{"formula": "Y2IrSi2", "sg": "C2/m", "case": "(010) surface, 4.2 Å film", "xc": "r²SCAN", "density of states within about 0.2 eV of the Fermi level [states/eV per atom]": 0.756}
{"formula": "Y2Ni2Se", "sg": "R-3m", "case": "(11-20) surface, 7.8 Å film", "xc": "GGA-PBEsol", "density of states within about 0.2 eV of the Fermi level [states/eV per atom]": 0.705, "largest spin moment on one atom [μB]": 0.000}
{"formula": "Nb4CrN5", "sg": "I4/m", "case": "(001) surface, 8.6 Å film", "xc": "r²SCAN", "density of states within about 0.2 eV of the Fermi level [states/eV per atom]": 0.324, "spin polarisation near the Fermi level [%]": 3.91, "largest spin moment on one atom [μB]": 3.177}
{"formula": "NbNi₂Al₃", "sg": "P4/mmm, tetragonal", "xc": "GGA-PBEsol", "density of states within about 0.2 eV of the Fermi level [states/eV per atom]": 0.398, "shear modulus (Hill average) [GPa]": 84.95, "Young's modulus (Hill average) [GPa]": 217.8, "elastic constant C11 [GPa]": 263.6, "elastic constant C12 [GPa]": 105.6, "elastic constant C13 [GPa]": 135.6}
{"formula": "Fe₂Pt₃Ni", "sg": "P4/mmm, tetragonal", "case": "(110) face, 5.7 Å slab", "xc": "HSEsol", "remark": "doubtful: the run may have ended in a false, metastable or unconverged electronic or spin state", "density of states within about 0.2 eV of the Fermi level [states/eV per atom]": 0.248, "spin polarisation near the Fermi level [%]": -17.88, "largest spin moment on one atom [μB]": 3.572}
{"formula": "θ-CuGa2", "sg": "P4/mmm", "case": "(001) surface, 11.5 Å film", "xc": "r2SCAN+D3(BJ)", "density of states within about 0.2 eV of the Fermi level [states/eV per atom]": 0.387}
{"formula": "Nb2C", "sg": "P-3m1", "case": "(10-10) surface, 5.4 Å film", "xc": "GGA-PBEsol", "density of states within about 0.2 eV of the Fermi level [states/eV per atom]": 1.043}
{"formula": "CoNiTe₄", "sg": "C2/m, monoclinic", "case": "(010) face, 7.7 Å slab", "xc": "AM05", "density of states within about 0.2 eV of the Fermi level [states/eV per atom]": 0.587}
{"formula": "ErFe₂Si₂", "sg": "I4/mmm, tetragonal", "case": "(100) face, 5.8 Å slab", "xc": "GGA-PBEsol", "density of states within about 0.2 eV of the Fermi level [states/eV per atom]": 2.297, "spin polarisation near the Fermi level [%]": -69.94, "largest spin moment on one atom [μB]": 2.591}
{"formula": "ScCr₆Ge₆", "sg": "P6/mmm, hexagonal", "case": "(101̄1) face, 11.5 Å slab", "xc": "HISS", "remark": "doubtful: the cells may be in different spin or electronic states, so their differences needn't come from the stated change", "density of states within about 0.2 eV of the Fermi level [states/eV per atom]": 0.355}
{"formula": "CoIn₂", "sg": "Fddd, orthorhombic", "case": "(100) face, 6.4 Å slab", "xc": "HSE", "remark": "doubtful", "density of states within about 0.2 eV of the Fermi level [states/eV per atom]": 0.270, "spin polarisation near the Fermi level [%]": 29.03}
{"formula": "ditungsten carbide (W₂C)", "sg": "P3̄1m, trigonal", "case": "(112̄0) face, 10.4 Å slab", "xc": "HSE", "density of states within about 0.2 eV of the Fermi level [states/eV per atom]": 0.417}
{"formula": "Mn2Ga5", "case": "(100) film, about 9 Å thick, with Al for the outermost Ga", "xc": "HSE", "density of states within about 0.2 eV of the Fermi level [states/eV per atom]": 0.341, "spin polarisation near the Fermi level [%]": -23.22, "largest spin moment on one atom [μB]": 3.842}
{"formula": "Ti₅Te", "sg": "Cmmm, orthorhombic", "case": "(100) face, 8.1 Å slab", "xc": "r²SCAN", "density of states within about 0.2 eV of the Fermi level [states/eV per atom]": 1.389}
{"formula": "Sc₃Rh₂", "case": "(0001)-oriented film, roughly 11 angstroms thick", "xc": "HSE", "density of states within about 0.2 eV of the Fermi level [states/eV per atom]": 0.625}
{"formula": "BaCo₂Ga₅", "sg": "Immm, orthorhombic", "case": "(100) face, 8.1 Å slab", "xc": "r2SCAN+rVV10", "remark": "doubtful", "density of states within about 0.2 eV of the Fermi level [states/eV per atom]": 0.624}
{"formula": "Ti₆CuGa₂", "sg": "P6̄2m, hexagonal", "case": "(101̄0) face, 6.3 Å slab", "xc": "HSEsol", "density of states within about 0.2 eV of the Fermi level [states/eV per atom]": 0.762}
{"formula": "NiAu₂", "case": "(001)-oriented film, approx. thickness 13 Å, Cu instead of the outermost Au", "xc": "HSE", "density of states within about 0.2 eV of the Fermi level [states/eV per atom]": 0.251, "spin polarisation near the Fermi level [%]": -0.42, "largest spin moment on one atom [μB]": 1.014}
{"formula": "SrMnNiAs2", "sg": "I-4m2", "case": "(100) surface, 6.0 Å film", "xc": "r²SCAN", "density of states within about 0.2 eV of the Fermi level [states/eV per atom]": 0.460, "spin polarisation near the Fermi level [%]": -9.44, "largest spin moment on one atom [μB]": 3.635}
{"formula": "Hf₃TiIn", "sg": "Cmcm, orthorhombic", "case": "(110) face, 8.1 Å slab", "xc": "r2SCAN+SOC", "density of states within about 0.2 eV of the Fermi level [states/eV per atom]": 1.293}
{"formula": "Sc₄Ru₃Si", "sg": "P4/mmm, tetragonal", "case": "(110) face, 6.9 Å slab", "xc": "GGA-PBEsol", "density of states within about 0.2 eV of the Fermi level [states/eV per atom]": 0.840}
{"formula": "Rh2Ni3", "sg": "Immm", "case": "(001) surface, 6.4 Å film", "xc": "HSE", "density of states within about 0.2 eV of the Fermi level [states/eV per atom]": 0.358, "spin polarisation near the Fermi level [%]": -40.12, "largest spin moment on one atom [μB]": 1.285}
{"formula": "Ca₂Pd₆Sb₃", "sg": "P6̄2m, hexagonal", "case": "(101̄0) face, 19.7 Å slab", "xc": "r2SCAN+rVV10+SOC", "remark": "doubtful", "density of states within about 0.2 eV of the Fermi level [states/eV per atom]": 0.352}
{"formula": "PrGeSi", "sg": "Imma", "xc": "rMS-RPBEl", "density of states within about 0.2 eV of the Fermi level [states/eV per atom]": 1.034, "spin polarisation near the Fermi level [%]": 61.71, "largest spin moment on one atom [μB]": 2.012}